First-principles data

4H-SiC in P63mc, Mg on Si's site next to a vacancy of Si, on the hexagonal site of Si and the quasi-cubic site of Si, net spin 2 μB at charge -2 and 3 μB at charge -3 by HSE (remark: the same atoms are lower as another defect; the spin is unsure; may be a broken-symmetry spin state; the pair isn't bound at some charges; such energies were too low in their lab check) → vertical optical emission energy, conduction band to defect, charge -2 before capture 0.74 eV, Franck-Condon photoionization energy for electron release from charge -3 1.22 eV, E_em for hole capture at q = -3 (vertical, if radiative) 1.92 eV, vertical hole photoionization energy of the defect in charge state -2 2.40 eV
rutile titanium dioxide in P42/mnm, vanadium substituting for titanium, M_tot = 0 μ_B at q = +1, M_tot = 1 μ_B at q = 0 by HSE (remark: depends on the cell's size; the host also self-traps holes; such energies were too low in their lab check) → E_em for hole capture at q = 0 (vertical, if radiative) 0.49 eV, vertical hole photoionization energy of the defect in charge state +1 3.05 eV